Calculated properties

Ti2AlN (space group P63/mmc), F trapped at a vacancy of Ti, F next to 1 Al and 2 Ti; RPBE on rescaled r2SCAN geometries (remark: not checked against measurements); binding energy E_b between the vacancy and the F interstitial (zero-point vibrations omitted, positive if binding is favourable): 0.94 eV; energy released when the vacancy captures an interstitial F atom (positive if exothermic, with r²SCAN zero-point correction): 0.91 eV